We ran r2SCAN on MgHfSn (P6₃/mmc, No. 194) and found that its computed VBM–CBM gap is 0.00 eV.
We ran HSE06 on Rb₂TcBr₆ (Fm3̄m, No. 225) and found that its computed VBM–CBM gap is 2.59 eV.
We ran HSE06 on K3AgAu2Bi2 (C2/m) and found that its computed VBM–CBM gap is 1.14 eV.
When Na₅CuO₂S (P4/mmm, No. 123) is calculated with HSE06, the computed VBM–CBM gap is 3.17 eV.
When CrAl₈ (R3̄, No. 148) is calculated with r2SCAN, the computed VBM–CBM gap is 0.00 eV.
We ran r2SCAN+rVV10 on Rb₅I₃BrCl (Imm2, No. 44) and found that its computed VBM–CBM gap is 4.33 eV.
We ran r2SCAN on Tl₃Mn₃O₃(BO₃)₂ (P321, No. 150) and found that its computed VBM–CBM gap is 0.62 eV.
We ran r2SCAN on CoZr₄N₄ (P3m1, No. 156) and found that its computed VBM–CBM gap is 0.00 eV.
When AgCa₂SbSe₄ (Cmmm, No. 65) is calculated with HSE06, the computed VBM–CBM gap is 0.49 eV.
When BeP2O4F4 (I213) is calculated with HSE06, the computed VBM–CBM gap is 8.11 eV.
We ran r2SCAN+rVV10 on CsMn2Zn2Sb3 (P63/mmc) and found that its computed VBM–CBM gap is 0.55 eV.
When TlCl₂ (I4₁/a, No. 88) is calculated with HSE06, the computed VBM–CBM gap is 2.97 eV.
When KBiF6 (R-3) is calculated with HSE06 with spin-orbit coupling, the computed VBM–CBM gap is 5.52 eV.
We ran HSE06 on CaAl₂ThO₆ (Imm2, No. 44) and found that its computed VBM–CBM gap is 6.25 eV.
When SrCaSn (P6̄2m, No. 189) is calculated with HSE06, the computed VBM–CBM gap is 0.31 eV.
We ran r2SCAN on UTc₂C₂ (P3̄m1, No. 164) and found that its computed VBM–CBM gap is 0.00 eV.
When Rb₂CoO₃ (C2/m, No. 12) is calculated with r2SCAN+U, the computed VBM–CBM gap is 1.57 eV.
We ran HSE06 on NaTaNi₂Sb₂ (I4̄2d, No. 122) and found that its computed VBM–CBM gap is 0.67 eV.
We ran DD-r2SCANH with spin-orbit coupling on HfMoO₄(TeO₃) (P1̄, No. 2) and found that its computed VBM–CBM gap is 6.15 eV.
We ran PBE on CsNb₃Sb₅ (P6/mmm, No. 191) and found that its computed VBM–CBM gap is 0.00 eV.
When Cr3GeO6 (P312) is calculated with r2SCAN+U, the computed VBM–CBM gap is 2.56 eV.
When CaBi₂Cl₂ (P3̄m1, No. 164) is calculated with r2SCAN+rVV10, the computed VBM–CBM gap is 0.00 eV.
We ran r2SCAN+rVV10 on Cs2PtHg (Fm-3m) and found that its computed VBM–CBM gap is 0.67 eV.
When CaBe₂O₃ (Cmc2₁, No. 36) is calculated with HSE06, the computed VBM–CBM gap is 6.50 eV.